First-principles data

r2SCAN run on Al6 Co5 Pt1 (Cmmm) finished: distance from Co to its farthest first-shell neighbor = 2.888 Å
r2SCAN run on Co1 Cu8 Ti7 (Pmm2), -3% uniaxial strain along [001] finished: distance from Co to its farthest first-shell neighbor = 3.131 Å, mean strain normal to the load axis = 1.159 %
r2SCAN run on HfCoSi (Pnma), +2% biaxial strain in the (010) plane finished: distance from Co to its farthest first-shell neighbor = 2.493 Å, ε_zz (z normal to the (010) plane) = -1.704 %
r2SCAN run on CoNiAl3 (Imm2), -0.5% biaxial strain in the (100) plane finished: distance from Co to its farthest first-shell neighbor = 2.436 Å, ε_zz (z normal to the (100) plane) = 0.378 %
PBEsol run on Mn3Co5 (Pmm2), +4.5% biaxial strain in the (001) plane (remark: doubtful) finished: distance from Co to its farthest first-shell neighbor = 2.528 Å, ε_zz (z normal to the (001) plane) = -2.544 %
PBEsol run on Co7 Ni2 (Immm), -1% biaxial strain in the (100) plane finished: distance from Co to its farthest first-shell neighbor = 2.462 Å, ε_zz (z normal to the (100) plane) = 0.681 %
PBEsol run on Co2 Mn1 Zn3 (Cmmm), +1% biaxial strain in the (001) plane finished: distance from Co to its farthest first-shell neighbor = 2.594 Å, ε_zz (z normal to the (001) plane) = -1.431 %
r2SCAN run on Co1 Sc1 Si2 Ta1 (C2/m), at 8 GPa finished: distance from Co to its farthest first-shell neighbor = 2.273 Å, relative volume change = -4.044 %
r2SCAN run on Ag1 Co6 Cu1 (Pmm2), at 5 GPa finished: distance from Co to its farthest first-shell neighbor = 2.756 Å, relative volume change = -2.595 %
PBEsol run on FeCo3Pd3 (Imm2), at 12 GPa finished: distance from Co to its farthest first-shell neighbor = 2.820 Å, relative volume change = -4.911 %
PBEsol run on Au3 Co3 Sn2 (Pm), +1% uniaxial strain along [010] finished: distance from Co to its farthest first-shell neighbor = 3.392 Å, mean strain normal to the load axis = -0.487 %
PBEsol run on Co1 Hf4 Ru3 (Pmmm), +0.5% biaxial strain in the (001) plane finished: distance from Co to its farthest first-shell neighbor = 2.771 Å, ε_zz (z normal to the (001) plane) = -0.473 %
PBEsol run on Co1 Cu3 Ni1 (Imm2) finished: distance from Co to its farthest first-shell neighbor = 2.517 Å
r2SCAN run on Co6 Nb1 Ti5 (Cmmm), at 2 GPa finished: distance from Co to its farthest first-shell neighbor = 3.084 Å, relative volume change = -1.177 %
r2SCAN run on Co4 Cu3 Ni5 (Pmm2), at 5 GPa finished: distance from Co to its farthest first-shell neighbor = 2.528 Å, relative volume change = -2.469 %
r2SCAN run on Co2 Ir1 Nb1 (Amm2), +1% uniaxial strain along [010] finished: distance from Co to its farthest first-shell neighbor = 2.868 Å, mean strain normal to the load axis = -0.268 %
r2SCAN run on Mn2CoSi3 (Cmmm), +4.5% uniaxial strain along [100] finished: distance from Co to its farthest first-shell neighbor = 2.578 Å, mean strain normal to the load axis = -1.044 %
r2SCAN run on Co3 Mo1 Ru4 (Cmm2), at 3 GPa finished: distance from Co to its farthest first-shell neighbor = 2.705 Å, relative volume change = -1.082 %
PBEsol run on CoPdNi (Imm2), +0.8% biaxial strain in the (001) plane finished: distance from Co to its farthest first-shell neighbor = 2.689 Å, ε_zz (z normal to the (001) plane) = -0.721 %
PBEsol run on Co2PtSiGe (Amm2) finished: distance from Co to its farthest first-shell neighbor = 2.794 Å
r2SCAN run on Co3 Fe1 Ni4 (Immm), +1.6% biaxial strain in the (100) plane finished: distance from Co to its farthest first-shell neighbor = 2.554 Å, ε_zz (z normal to the (100) plane) = -2.105 %
r2SCAN run on Mn2FeCo (Amm2), +1% biaxial strain in the (001) plane finished: distance from Co to its farthest first-shell neighbor = 2.494 Å, ε_zz (z normal to the (001) plane) = -0.739 %